Simulation summary

SCAN gives a substitutional zirconium impurity at the tungsten site (ZrW) in WMo₂ (P3̄m1) (25% Zr doping) an average DOS within approximately ±0.4 eV of the Fermi level of 0.492 states/eV per atom.